ωB97M-V/SMD//B3LYP-D4 with no outer waters predicts that [Si(C4H4O6)(OH)3]⁻ in aqueous solution (trigonal bipyramidal, singlet, ligand bound by 1 alcohol O and 1 carboxyl O, protonated at alcohol O and carboxyl O; ligand, in any protonation state: L-tartrate) has an intrinsic atomic orbital charge on Si of 1.87 e, an intrinsic atomic orbital charge on the L-tartrate ligand of -1.27 e, a mean intrinsic atomic orbital charge per hydroxide ligand of -0.53 e and an intrinsic atomic orbital charge on the most positive H of 0.427 e.